Cu(110) (clean surface), reaction [C6H6N]* + HfCl4 → Cl* + [C6H6N]HfCl3* at a full inhibitor layer of aniline (bound by aniline → C6H6N* + ½ H2; 3.7 per nm²), 1.08 nm² surface unit cell
functional: r2SCAN+rVV10
reacting Hf-N distance at the transition state: 2.09 Å
reacting Hf-Cl distance at the transition state: 3.53 Å
reacting Cl-Cu distance at the transition state: 2.37 Å
reacting N-Cu distance at the transition state: 3.10 Å

a-Si3N4 with an areal density of 4.3 per nm² for NH2 and 4.3 per nm² for NH, reaction N-H* + HfCl4 → N-HfCl3* + HCl at a full inhibitor layer of octylphosphonic acid (bound by OctPO3H2 + NH2* → PC8H18O3* + NH3; 4.3 per nm²), less one molecule per cell,, 1.16 nm² surface unit cell
functional: r2SCAN+rVV10
remark: one patch of a glass that a learned potential made; the reference layer relaxed to a lower form; the slab has a lower form
reacting Hf-N distance at the transition state: 2.20 Å
reacting N-H distance at the transition state (shorter of two): 1.41 Å
reacting N-H distance at the transition state (longer of two): 5.59 Å
reacting Hf-Cl distance at the transition state: 3.76 Å
reacting H-Cl distance at the transition state: 1.48 Å

W(110) (clean surface), reaction Hf(NMe2)4 → Hf(NMe2)3* + NMe2* (Hf(NMe2)4 = tetrakis(dimethylamido)hafnium) at a full inhibitor layer of imidazole (bound by imidazole → C3H3N2* + ½ H2; 6.1 per nm²), less one molecule per cell,, 1.48 nm² surface unit cell
functional: r2SCAN+rVV10
remark: the inhibitors move aside, over an unknown barrier
reacting Hf-N distance at the transition state: 2.82 Å
reacting N-W distance at the transition state: 2.15 Å

Ru(0001) (clean surface), reaction [C6H6N]* + Hf(MeCp)2Me2 → Me* + [C6H6N]Hf(MeCp)2Me* (Hf(MeCp)2Me2 = dimethylbis(methylcyclopentadienyl)hafnium) at a full inhibitor layer of aniline (bound by aniline → C6H6N* + ½ H2; 1.9 per nm²), 1.57 nm² surface unit cell
functional: r2SCAN+rVV10
remark: an unconfirmed saddle
reacting Hf-N distance at the transition state: 2.48 Å
reacting Hf-C distance at the transition state: 2.50 Å
reacting C-Ru distance at the transition state: 2.35 Å

amorphous HfO2 film surface with an areal OH density of 6.7/nm², reaction [C7H8N]* + HfCl4 → Cl* + [C7H8N]HfCl3 at a full inhibitor layer of p-toluidine (bound by toluidine + OH* → C7H8N* + H2O; 4.2 per nm²), 1.19 nm² surface unit cell
functional: r2SCAN+rVV10
remark: an unconfirmed saddle; one patch of a glass that a learned potential made
reacting Hf-N distance at the transition state (shorter of two): 2.23 Å
reacting Hf-N distance at the transition state (longer of two): 2.92 Å
reacting Cl-Hf distance at the transition state (shorter of two): 2.43 Å
reacting Cl-Hf distance at the transition state (longer of two): 4.16 Å